{"formula": "Si(100)-(2×1), with one Cl on each dimer atom", "case": "etch step (*Si)2(*SiCl)SiCl + HCl(g) → (*Si)2SiCl2 + *SiHCl (HCl breaking the Si-Si dimer bond), 1.18 nm² cell", "xc": "transition-state theory on HSE06-D3(BJ)//r²SCAN+rVV10", "remark": "r2SCAN+rVV10 missed its lab check on barriers; a lower path may exist", "log10 of the gas-surface reaction rate per open site in s⁻¹ at 1 Torr and 25 °C, gas phase as the initial state": -25.1, "log10 of the gas-surface reaction rate per open site in s⁻¹ at 1 Torr and 250 °C, gas phase as the initial state": -13.2, "log10 of the gas-surface reaction rate per open site in s⁻¹ at 1 Torr and 600 °C, gas phase as the initial state": -6.8, "log10 of the surface reaction rate constant in s⁻¹ at 25 °C, from the adsorbed state": -19.2, "log10 of the surface reaction rate constant in s⁻¹ at 250 °C, from the adsorbed state": -6.5}
{"formula": "hydroxylated (101) face of α-cristobalite (SiO2) bearing 4.9 Q³ silanols per nm²", "case": "etch step (*NH)SiF3 + H2O(g) → *NH2 + SiF3(OH)(g) (H2O breaking the last Si-N back bond), supercell cross-section 1.63 nm²", "xc": "transition-state theory on rev-vdW-DF2//r²SCAN+rVV10", "remark": "r2SCAN+rVV10 missed its lab check on barriers", "log10 of the elementary-step rate per free surface site in s⁻¹ from the gas at p = 1 Torr and T = 250 °C": -3.5, "log10 of the elementary-step rate per free surface site in s⁻¹ from the gas at p = 1 Torr and T = 600 °C": -1.4, "log10 k (k in s⁻¹, reaction from the adsorbed state, 25 °C)": -8.3, "log10 k (k in s⁻¹, reaction from the adsorbed state, 250 °C)": 0.2, "log10 k (k in s⁻¹, reaction from the adsorbed state, 600 °C)": 4.7}
{"formula": "clean Si(001)-2×1 with a single Ge atom at the nearest non-bonded equivalent surface site", "case": "reaction SiH3CH3(g) → SiH2CH3* + H* (dissociative adsorption) at the two atoms of one dimer (bare Si and bare Si), periodic surface cell, 2.36 nm²", "xc": "transition-state theory on rev-vdW-DF2//r²SCAN+rVV10", "remark": "r2SCAN+rVV10 missed its lab check on barriers", "common logarithm of the barrier-crossing frequency per free site, in s⁻¹, from the gas at 1 Torr and 400 °C": 2.7, "common logarithm of the barrier-crossing frequency per free site, in s⁻¹, from the gas at 1 Torr and 600 °C": 2.6, "common logarithm of the barrier-crossing frequency per free site, in s⁻¹, from the gas at 1 Torr and 800 °C": 2.5, "common logarithm of the barrier-crossing frequency per free site, in s⁻¹, from the gas at 1 Torr and 1000 °C": 2.5, "log10 of the surface reaction rate constant in s⁻¹, starting from the adsorbed state, at 400 °C": 9.4, "log10 of the surface reaction rate constant in s⁻¹, starting from the adsorbed state, at 600 °C": 10.1}